Q: What does r2SCAN give for LaPdAuSn2 [P4/nmm] (+0.75% uniaxial strain along [110])?
A: The mean strain normal to the load axis is -0.258 %.

Q: What does PBEsol give for KMg₃CdP₃ [#25]?
A: The enthalpy of formation is -0.51 eV atom⁻¹.

Task: estimate the SevenNet-l3i5 (machine-learned potential) result for MnCo8 [I4/mmm].
Answer: V/N 10.9 Å3/atom

Q: What does TASK give for Cs₄TaNb₃N₈ [#81]?
A: The theoretical E_g^dir is 2.529 eV.